DFT results

LC-ωPBE-D3(BJ)/SMD//B3LYP-D4 with no outer waters gives the aqueous equilibrium [Cd(C3H4N2)(H2O)5]²⁺ + C3H4N2 ⇌ [Cd(C3H4N2)2(H2O)4]²⁺ + H2O (ligand, in any protonation state: pyrazole) (remark: the same calculation in ωB97M-V/SMD missed its lab check; the method's mean absolute error on like measurements is 10.4 log units) a base-10 logarithm of the binding constant K at 25 °C of 2.5.
LAK on r2SCAN geometries predicts that an O vacancy holding one H (charge 0; as H on metal; the missing O was bonded to 2 In and 1 Ga; nearest metals Ga at 2.1 Å, In at 2.4 Å, In at 2.8 Å, In at 3.2 Å and In at 3.5 Å) in amorphous indium gallium zinc oxide with an atomic ratio of In:Ga:Zn = 10:1:1 (remark: not checked against measurements; a learned potential made the glass; it may ionize in a larger cell; this form is never the stable one in HSE06) has an In, Ga and H hyperfine-induced ESR width (SD of the full spectrum about its centre) of 668.1 mT, a residual In, Ga and H hyperfine-induced ESR width without the dominant nucleus (SD of the full spectrum about its centre) of 23.6 mT and a spin PR (fraction of the ~180-atom supercell) of 0.029.
harmonic transition-state theory on optB88-vdW//rev-vdW-DF2 predicts that the elementary step Ti(CH$_3$CH(CH$_3$)OH)(NH$_2$)* → Ti(NH$_2$)* + CH$_3$CH(CH$_3$)OH* over N–Ti-terminated TiN(100) (remark: the same calculation in rev-vdW-DF2 missed its lab check on barriers; only an estimate, as no saddle converged) has a log10 k$_f$(200 °C) in s⁻¹ of 7.5, a log10 k$_f$(300 °C) in s⁻¹ of 8.4 and a log10 k$_f$(400 °C) in s⁻¹ of 9.0.
r2SCAN molecular dynamics predicts that the recoil ejection of F from the surface of H-passivated Si(110) (one H per top-layer Si) after substitution of F for H at 2.4 nm⁻² (F knocked outward at 0° to the surface normal, no atom higher, 1 F-Si bond to the substrate, 1.25 nm² supercell at 0 K) (remark: this method missed its lab check on differences between elements' cohesive energies; from the kinematics of one elastic head-on hit from behind, so not a sputtering threshold) has a minimum He ion energy needed to transfer the threshold recoil energy of 12.1 eV, a minimum Ne ion energy needed to transfer the threshold recoil energy of 6.94 eV, a minimum Ar ion energy needed to transfer the threshold recoil energy of 7.94 eV, a minimum Kr ion energy needed to transfer the threshold recoil energy of 11.5 eV, a minimum Xe ion energy needed to transfer the threshold recoil energy of 15.7 eV and a minimum electron kinetic energy needed to reach the recoil threshold of 56.9 keV.